{"formula": "W2Cr2P3N", "sg": "P3m1", "xc": "PET-OMat-S (machine-learned potential)", "Voigt–Reuss–Hill shear modulus [GPa]": 105.9, "isotropic Young's modulus in the Voigt–Reuss–Hill (VRH) scheme [GPa]": 265.8, "second-order elastic constant C11 [GPa]": 275.3, "second-order elastic constant C12 [GPa]": 85.15, "second-order elastic constant C13 [GPa]": 143.2, "second-order elastic constant C33 [GPa]": 382.5}
{"formula": "TaMoN2", "sg": "P-3m1", "xc": "SevenNet-l3i5 (machine-learned potential)", "Voigt–Reuss–Hill shear modulus [GPa]": 78.89, "isotropic Young's modulus in the Voigt–Reuss–Hill (VRH) scheme [GPa]": 213.1, "second-order elastic constant C11 [GPa]": 380.6, "second-order elastic constant C12 [GPa]": 231.5, "second-order elastic constant C13 [GPa]": 111.3, "second-order elastic constant C33 [GPa]": 468.9}